First-principles data

Compound; Space group; Method; Result
Rb4NaPu3O8; R-3m; r2SCAN; "μ0M 0.53 T; spin polarisation P(EF) 100 %"
Li3Mn5Cr3O16; Cm; r2SCAN+U; μ0M 0.77 T
LiZn5F12; Cmmm; r2SCAN; "μ0M 0.058 T; spin polarisation P(EF) -96 %"
LaIn2; Imma; r2SCAN; "μ0M 0.051 T; spin polarisation P(EF) 4 %"
Na2TlPuI6; R3; r2SCAN+U; μ0M 0.14 T
K2HgZn3F12; C2/m; r2SCAN; "μ0M 0.075 T; spin polarisation P(EF) -57 %"
V3MnRh4; Pmc2_1; r2SCAN; "μ0M 0.098 T; spin polarisation P(EF) 1 %"
MnPdAuIn; F-43m; r2SCAN; "μ0M 0.75 T; spin polarisation P(EF) -17 %"
Ti2MnPt3; P4/mmm; r2SCAN; "μ0M 0.17 T; spin polarisation P(EF) 12 %"
Ba8Ag2AuN; P2/m; r2SCAN; "μ0M 0.013 T; spin polarisation P(EF) 18 %"
NaCeSeS; R3m; r2SCAN+rVV10; μ0M 0.11 T
Li4Ti3V5O16; P1; r2SCAN+U; μ0M 0.37 T
NbV6Sn6; P6/mmm; r2SCAN; "μ0M 0.054 T; spin polarisation P(EF) 25 %"
BaCa2MgPd; P4/mmm; r2SCAN; "μ0M 0.055 T; spin polarisation P(EF) 10 %"
Mn6FeSnN2; P4/mmm; r2SCAN; "μ0M 1.56 T; spin polarisation P(EF) -6 %"
V6MnSi; Pm-3; r2SCAN; "μ0M 0.012 T; spin polarisation P(EF) -3 %"
Ta2Fe5AlB2; P4/mbm; r2SCAN; "μ0M 0.022 T; spin polarisation P(EF) -17 %"
RaPuS3; Pnma; r2SCAN+rVV10; μ0M 0.33 T
Fe2CoAuN; P4/mmm; r2SCAN; "μ0M 1.45 T; spin polarisation P(EF) -80 %"
tetragonal tungsten bronze K2CeNb5O15; -; r2SCAN+U; μ0M 0.037 T
La6Si2C; P2_1/c; r2SCAN; "μ0M 0.16 T; spin polarisation P(EF) 17 %"
Ti3NbFe4; P4/mmm; r2SCAN; "μ0M 0.27 T; spin polarisation P(EF) 14 %"
RbLiCrTe3; P21/m; r2SCAN+rVV10; "μ0M 0.18 T; spin polarisation P(EF) 35 %"
Fe2PtAu; P4/mmm; r2SCAN; "μ0M 1.34 T; spin polarisation P(EF) -61 %"
GeV4Se4S4; F-43m; r2SCAN; "μ0M 0.33 T; spin polarisation P(EF) 69 %"
Cs3K3MnBr8; R-3m; r2SCAN+U+rVV10; μ0M 0.095 T
Ti4Co; I4/m; r2SCAN; "μ0M 0.002 T; spin polarisation P(EF) 2 %"
Rb2EuF4; I4/mmm; r2SCAN; "μ0M 0.51 T; spin polarisation P(EF) 89 %"
V2MnRh3; Cmmm; r2SCAN; "μ0M 0.18 T; spin polarisation P(EF) -32 %"
ScMgNiIr; F-43m; r2SCAN; "μ0M 0.032 T; spin polarisation P(EF) 21 %"
Mn5Cr(PO4)6; P1; r2SCAN+U; μ0M 0.027 T
V6Ru5Pt; Cmmm; r2SCAN; "μ0M 0.49 T; spin polarisation P(EF) 65 %"